First-principles data

Q: What does DFT (PBEsol) give for ordered In0.2Al0.8P in Imm2, no. 44?
A: The lowest optical phonon at the zone centre (negative if imaginary) is 71.78 cm⁻¹, the mean electronic relative permittivity is 8.775 and the long-wavelength refractive index (mean over directions) is 2.962.

Q: What does BEEF-vdW give for ZrTiPbN2 in Cmcm, no. 63?
A: The density of states within about 0.2 eV of the Fermi level is 0.342 states/eV per atom.

Task: estimate the MACE-MPA-0 (machine-learned potential) result for Sc4SnC2Sb in P-6m2, no. 187.
Answer: formation energy -0.7 eV per atom

Q: What does MS-PBEl give for MgZr3C in Pm-3m?
A: The density of states within about 0.2 eV of the Fermi level is 0.510 states/eV per atom.

Q: What does r²SCAN+D3(BJ)-ATM give for TaTi2Mo3Al2 in C2, no. 5?
A: The volume is 16 Å³ per atom.

Task: estimate the BEEF-vdW result for ordered Mg0.75Cd0.25O in Cmmm, no. 65 (at 15 GPa).
Answer: volume 10 Å³ per atom

Q: What does HSE06 hybrid DFT give for MgRh2NiC in P4/mmm, no. 123 (-0.8% biaxial strain in the (110) plane) (remark: without LO-TO splitting)?
A: The highest zone-center phonon frequency is 517 cm⁻¹.

Q: What does DFT-LDA give for HgIn2Se2Te2 in C2 (remark: doubtful: it includes the strain energy of another functional's geometry)?
A: The formation energy is -0.3 eV per atom.